Task: estimate the r2SCAN+D4 result for orthorhombic Li4CuNBr2 in Immm, orthorhombic.
Answer: calculated direct band gap 1.473 eV

Q: What does N12-SX give for a (11-20) slab of trigonal HgSbP in P3m1, trigonal (5.8 Å thick film)?
A: The calculated direct band gap is 1.208 eV.

Q: What does HISS give for tetragonal Na2LiPSe4 in I-4, tetragonal?
A: The calculated direct band gap is 2.796 eV.

Q: What does HISS give for trigonal SrSn2Te3 in P-3m1, trigonal?
A: The calculated direct band gap is 1.189 eV and the harmonic mean of the directional hole effective masses is 0.184 mₑ.